Simulation summary

When an N(Si)2(Ga) dangling-bond defect near the interfaces of Si<sub>3</sub>N<sub>4</sub> with the polar faces of GaN (Ga-face (0001) GaN/a-Si<sub>3</sub>N<sub>4</sub> interface 1, 1.4 Å into the Si<sub>3</sub>N<sub>4</sub>) is calculated with HISS (remark: one site in one model; shallow levels aren't counted; the carrier is trapped on other atoms nearby), the energetically favoured charge state with E<sub>F</sub> at the top of the GaN valence band is 0.00 e and the stable defect charge state at E<sub>F</sub> = E<sub>C</sub> of GaN is -1 e.
When F_N near the Al<sub>2</sub>O<sub>3</sub>/GaN(0001) interface (Al<sub>2</sub>O<sub>3</sub>/GaN interface 1, gallium-polar (0001) orientation of the GaN, 4.7 Å into the GaN) is calculated with HSE (remark: one site in one model; shallow levels aren't counted), the energetically favoured charge state with E<sub>F</sub> at the top of the GaN valence band is 2 e and the stable defect charge state at E<sub>F</sub> = E<sub>C</sub> of GaN is 0.00 e.
We ran HISS on an O vacancy with added N near the HfO<sub>2</sub>/GaN(0001) interface (Ga-face (0001) GaN/a-HfO<sub>2</sub> interface 1, 0.8 Å into the HfO<sub>2</sub>) (remark: one site in one model; shallow levels aren't counted; includes a wider rearrangement of the stack; a more oxidized form may be more stable) and found that its energetically favoured charge state with E<sub>F</sub> at the top of the GaN valence band is 3 e and its stable defect charge state at E<sub>F</sub> = E<sub>C</sub> of GaN is -1 e.